* MnCu2TeO6 (space group R3): GGA-PBEsol (remark: doubtful) cell parameter a 5.218 Å, c-axis lattice parameter 13.56 Å
* Ba2CoSi2O7 (space group P-421m), Sr substituting for Ba, 12.5% Sr: HSE computed widest DOS gap near the Fermi level E_F 4.566 eV, computed energy separation between the highest filled and lowest empty states 4.566 eV, net spin magnetisation per cell 12 μ_B, highest spin moment of any atom 2.633 μ_B